hexagonal close-packed zirconium / r²SCAN / density of states within about 0.2 eV of the Fermi level 0.840 states/eV per atom / Drude plasma energy (mean over directions) 4.043 eV / Drude plasma energy (in the basal plane) 3.908 eV / Drude plasma energy (along c) 4.302 eV / resistivity times mean free path, ρλ (mean over directions) 14.63 10⁻¹⁶ Ω m² / resistivity times mean free path, ρλ (in the basal plane) 16.73 10⁻¹⁶ Ω m²
bcc silver / PBEsol / density of states within about 0.2 eV of the Fermi level 0.279 states/eV per atom / mean Fermi velocity 13.75 10⁵ m/s / Drude plasma energy (mean over directions) 9.268 eV / resistivity times mean free path, ρλ (mean over directions) 8.123 10⁻¹⁶ Ω m² / energy relative to the fcc structure 35.47 meV/atom; vs measured: Ag (Fm-3m): plasma energy = 9.1 eV (300 K, infrared Drude fit)
ZrVC2 (P4/mmm) / PBEsol / density of states within about 0.2 eV of the Fermi level 0.465 states/eV per atom / mean Fermi velocity 4.099 10⁵ m/s / shear modulus (Hill average) 182.6 GPa / Young's modulus (Hill average) 443.5 GPa / elastic constant C11 490.4 GPa / elastic constant C12 169.0 GPa
TiPdSi (P4/nmm) / PBE / density of states within about 0.2 eV of the Fermi level 0.726 states/eV per atom
BV2 (P-3m1) / LDA (VWN) / density of states within about 0.2 eV of the Fermi level 0.767 states/eV per atom / mean Fermi velocity 3.091 10⁵ m/s
Cu2MoRu (P4/mmm) / PBEsol / density of states within about 0.2 eV of the Fermi level 0.721 states/eV per atom / mean Fermi velocity 3.550 10⁵ m/s / shear modulus (Hill average) 77.30 GPa / Young's modulus (Hill average) 208.9 GPa / elastic constant C11 330.6 GPa / elastic constant C12 219.7 GPa
Nb3VN4 (P-6m2) / r²SCAN / density of states within about 0.2 eV of the Fermi level 0.233 states/eV per atom
La3YN (Pm-3m) / PBEsol / density of states within about 0.2 eV of the Fermi level 1.033 states/eV per atom / shear modulus (Hill average) 31.81 GPa / Young's modulus (Hill average) 80.35 GPa / elastic constant C11 94.56 GPa / elastic constant C12 37.49 GPa / elastic constant C44 34.20 GPa